{"compound": "C15 Laves phase BaPd2", "space_group": "Fd-3m", "method": "DFT (r2SCAN)", "width of the hyperbolic energy window [eV]": 0.00, "C*_ab": 5, "CIELAB L*": 77, "colour coordinate a*": 0.00, "CIELAB b*": 5, "lowest of the three principal plasma energies [eV]": 2.00}
{"compound": "Ni2AlSi3", "space_group": "P-4m2", "method": "DFT (r2SCAN)", "average volume per atom [Å3/atom]": 13.2}
{"compound": "CuNb3O8", "space_group": "Ibam", "method": "hybrid DFT (HSE06)", "calculated bandgap [eV]": 1.95, "experiment": "CuNb3O8 (P21/c): band gap = 1.3 eV (300 K)"}
{"compound": "GeO25Ta8Te", "space_group": "I-4", "method": "a calculation of effective masses (r2SCAN on HSE06's structure, without spin-orbit coupling)", "energy of the lowest opposite-spin conduction state above the conduction band minimum [eV]": 0.00, "vertical energy gap from the conduction band edge to the next band up [eV]": 0.93, "minimum energy spacing between the highest and second-highest valence bands near the band edge [eV]": 0.00, "smallest principal effective mass of holes [m₀]": 3.02, "hole effective mass in the heaviest direction [m₀]": 6.03, "abs(E_v↑ − E_v↓) [eV]": 0.00}
{"compound": "ScMo2B4P", "space_group": "P-6m2", "method": "DFT (r2SCAN)", "magnetization M [μ_B/atom]": 0.00}
{"compound": "Li-Ca-Al compound Li2CaAl", "space_group": "Fm-3m", "method": "DFT (r2SCAN)", "average volume per atom [Å3/atom]": 21.0}
{"compound": "yttrium magnesium hafnium oxide Y2MgHfO6", "space_group": "P21/c", "method": "DFT (r2SCAN)", "ρ [g cm⁻³]": 6.54, "energy relative to competing phases [meV/atom]": 37, "cohesive energy per atom [eV/atom]": 6.99}
{"compound": "MgSiTe5", "space_group": "I-4", "method": "r2SCAN+rVV10", "ρ [g cm⁻³]": 5.12, "energy relative to competing phases [meV/atom]": 46, "cohesive energy per atom [eV/atom]": 3.03}